formula & symmetry & system & functional & result & experiment \\
\hline
Ti2NbMg & P4/mmm & - & PET-OMat-S (machine-learned potential) & lowest ω_opt(Γ) (< 0 if imaginary) 150.2 cm-1 & - \\
CsRbGeCl4 & I4mm & +1% uniaxial strain parallel to [110] & r2SCAN & lowest ω_opt(Γ) (< 0 if imaginary) -119.6 cm-1 & - \\
V6Pd2CuAu & Amm2 & -2% uniaxial strain parallel to [001] & PBEsol & lowest ω_opt(Γ) (< 0 if imaginary) 66.32 cm-1 & - \\
TaSi2C3 & P3m1 & +1% uniaxial strain along [0001] & PBEsol & lowest ω_opt(Γ) (< 0 if imaginary) 83.48 cm-1 & - \\
wurtzite AlN & P63mc & -1% uniaxial strain along [0001] & PBEsol & lowest ω_opt(Γ) (< 0 if imaginary) 237.8 cm-1; average lattice thermal conductivity at room temperature 313.9 W/m·K; κL (⊥ c, 300 K) 323.2 W/m·K; lattice thermal conductivity parallel to c (300 K) 295.1 W/m·K; mean κ_lat of the monoisotopic crystal at room temperature 314.2 W/m·K & unstrained AlN (P63mc): thermal conductivity 170 W/(m K) (packaging ceramic), thermal conductivity 285 W/(m K) (300 K), thermal conductivity 180 W/(m K) (ceramic, sintered) \\
Ag2GaAlO4 & P-3m1 & - & r2SCAN & lowest ω_opt(Γ) (< 0 if imaginary) 56.16 cm-1; average lattice thermal conductivity at room temperature 27.97 W/m·K; κL (⊥ c, 300 K) 28.72 W/m·K; lattice thermal conductivity parallel to c (300 K) 26.46 W/m·K; mean κ_lat of the monoisotopic crystal at room temperature 28.41 W/m·K & - \\
Ba2CuSe3 & Immm & - & optB88-vdW & lowest ω_opt(Γ) (< 0 if imaginary) 50.19 cm-1 & - \\
LiTiPdAl & F-43m & - & PBEsol & lowest ω_opt(Γ) (< 0 if imaginary) 212.5 cm-1; extraordinary minus ordinary refractive index 0.000 & - \\
Cs2MgGeCl6 & Fm-3m & - & vdW-DF3-opt2 & lowest ω_opt(Γ) (< 0 if imaginary) 48.61 cm-1 & - \\
Hg5S3Se2 & R3m & - & PET-MAD-S 1.6 (machine-learned potential) & lowest ω_opt(Γ) (< 0 if imaginary) 17.12 cm-1 & - \\
In3N2 & R-3m & - & HSE06+D3(BJ) & lowest ω_opt(Γ) (< 0 if imaginary) 82.53 cm-1 & - \\
Zr2PdGa & P4/mmm & - & PBEsol & lowest ω_opt(Γ) (< 0 if imaginary) 102.5 cm-1; basal-plane resistivity due to electron-phonon scattering at room temperature 21.39 uOhm cm; c-axis resistivity due to electron-phonon scattering at room temperature 34.99 uOhm cm; electron-phonon coupling parameter 0.373; electronic mean free path ℓ at room temperature 6.472 nm & - \\